According to transition-state theory on rev-vdW-DF2//r2SCAN+rVV10 (no better than guessing on published processes), the initial uptake of bis(cyclopentadienyl)ruthenium after the inhibitor 3-hexyne (100 Pa; a full layer wherever it stays) on bare TiN(100) against amorphous SiO2 terminated by 4.1 OH per nm² (gas-phase precursor at a pressure of 10 Pa) (remark: this method missed its lab check on sticking probabilities; first steps on ideal surfaces, not a film's selectivity; one patch of a glass that a learned potential made; the slab has a lower form; this approach missed its lab check on selectivity; uptake on TiN(100) is rough) has a log10 of the uptake rate on TiN(100) over that on SiO2 (350 °C) of -10.7.